Simulation summary

Calculations on an inhibitor layer of phenol (bound by phenol → C6H5O* + H*, opening a bond of the surface) on methylated amorphous SiO2 with 2.8 × 10¹⁴ Si-CH3/cm² and 1.4 × 10¹⁴ OH/cm² (SiOCH model) (surface cell area 1.45 nm², 0.7 molecules nm⁻²) with r²SCAN+rVV10 (remark: one patch of a glass that a learned potential made; the slab may have a lower form; this layer may not form) yield a highest occupied level of the slab (relative to vacuum) of -6.07 eV and a lowest unoccupied level of the slab (relative to vacuum) of -1.19 eV.